## hexagonal GaN, complex of a H interstitial defect and a F interstitial defect, most stable configuration of each charge state
DFT (r2SCAN) results
remark: not checked against measurements
relaxation volume (charge 0): 12.7 Å³
slope of the formation energy with tensile biaxial strain in the (001) plane (charge 0): -117 meV/%
slope of the formation energy with tensile strain under uniaxial stress along [100] (charge 0, minimum over orientations): -41 meV/%
slope of the formation energy with tensile strain under uniaxial stress along [100] (charge 0, maximum over orientations): -39 meV/%

## Ir(cyclo-C(CHCH3)CHCHCHCH)* → Ir* + cyclo-C(CHCH3)CHCHCHCH* on Ir(211)
rev-vdW-DF2 results
remark: this method puts whole depositions too far uphill
reaction energy (each species adsorbed separately): 0.41 eV

## As dangling bond (backed by one Al, one Ga and one In) with S in place of the As near the interface of Al2O3 on As-terminated In0.5Ga0.5As(001), bottom As-terminated (001) In0.5Ga0.5As/Al2O3 interface #2, site 0.8 Å into In0.5Ga0.5As
hybrid DFT (HSE06) results
remark: one site in one model
net spin moment (charge state 0): 0.00 μB
length of the S atom's shortest bond, to Ga (charge state 0): 2.378 Å
intrinsic atomic orbital (IAO) charge of the S atom (charge state 0): -0.38 e

## gaseous Ru(PhEt), name: (ethylbenzene)ruthenium
r2SCAN-D4//ωB97X-D3(BJ) results
remark: the singlet is spin-contaminated, so the true gap is probably about twice this
electronic energy of the singlet relative to the triplet: 0.34 eV

## clean Ru(0001), reaction [C2H2N3]H* + Hf(NMe2)4 → [C2H2N3]Hf(NMe2)3* + HNMe2 (Hf(NMe2)4 = tetrakis(dimethylamido)hafnium) at a full inhibitor layer of 1,2,4-triazole (bound by triazole → C2H3N3*; 3.8 per nm²), 1.57 nm² surface unit cell, gas-phase pressure of 10 Pa
transition-state theory on r2SCAN+rVV10 results
remark: not checked against measurements; with estimated vibrations
log10 of the net rate per site in s⁻¹, ignoring competing reactions (150 °C): -5.5
log10 of the net rate per site in s⁻¹, ignoring competing reactions (250 °C): -5.8
log10 of the net rate per site in s⁻¹, ignoring competing reactions (350 °C): -5.9

## L12 LaSn3
r2SCAN+SOC results
remark: not checked against measurements; the lattice has imaginary phonons at 295 K in one or more functionals
Fermi surface area summed over both spins: 29.8 Å⁻²
mean Fermi velocity: 9.54 ×10⁵ m/s
density of states at the Fermi level: 0.659 states/(eV atom)

## CoH(tmeda)Cl adsorbed on Co(0001), tmeda: tetramethylethylenediamine
rev-vdW-DF2 results
remark: this method missed its lab check; some starts fell apart, so it may be short-lived
formation energy (against Co(s), CH4(g), NH3(g), HCl(g) and H2(g)): 2.84 eV

## amorphous HfO2 with a surface OH density of 6.7 nm⁻², Hf atom (in C6H18HfN3; bonded to 3 N, and to 2 O of the surface) of the adsorbed product of the step O-H* + Hf(NMe2)4 → O-Hf(NMe2)3* + HNMe2, surface concentration Γ = 0.84 nm⁻²
r2SCAN on r2SCAN+rVV10 geometries results
remark: one small patch, and a learned potential made the glass; the product may have lower forms
Bader charge of Hf (ground state): 2.44 e
Bader charge of Hf (with the core hole, counting its charge): 2.50 e
adsorbate's gain of Bader electrons with the core hole (which overstates the charge transfer): 0.36